Computed values

| Compound | Symmetry | System | Functional | Remark | Specific surface energy [J/m^2] |
|---|---|---|---|---|---|
| V₃C(021) surface | Cmcm, #63 | - | r2SCAN | - | 2.8 |
| Hf₆Rh₇Al₁₆(331) surface | Fm-3m, #225 | - | r2SCAN | - | 2.0 |
| FeAlO₃(0001) surface | R-3, #148 | - | r2SCAN | - | 1.3 |
| SmPt₂Cu₃(0001) surface | P6/mmm, #191 | - | r2SCAN | - | 1.7 |
| Rh₃BSb(10-11) surface | P6₃/mmc, #194 | - | r2SCAN | - | 1.6 |
| V₃Si₂O₈(010) surface | Cmce, #64 | - | r2SCAN+rVV10 | - | 2.2 |
| yttrium ruthenate pyrochlore(110) surface | - | - | r2SCAN | - | 1.5 |
| Zn₂SiSe₄(102) surface | I-4, #82 | - | r2SCAN+rVV10 | - | 0.7 |
| magnesium indium sulfide (MgIn₂S₄) | P4₁22, #91 | (001)-oriented surface | r2SCAN+rVV10 | - | 0.7 |
| PrIr₂Zn₄(110) surface | P4₂/mnm, #136 | - | r2SCAN | - | 1.2 |
| Dion–Jacobson perovskite RbSr₂Nb₃O₁₀(001) surface | - | - | r2SCAN | may be polar | 1.2 |
| Ba₁₆Cu₃₂O₃₁S(100) surface | Imm2, #44 | - | r2SCAN | may be polar | 0.8 |
| Ca₄Sb₂S(100) surface | I-42d, #122 | - | r2SCAN+rVV10 | may be polar | 0.9 |
| LiRuIn₂(111) surface | Fm-3m, #225 | another cut | r2SCAN | - | 1.0 |
| Sc2BiSe | R-3m | (10-14) surface | r2SCAN+rVV10 | - | 0.6 |
| BaPd₂Ga(101) surface | Pnma, #62 | - | r2SCAN+rVV10 | - | 0.8 |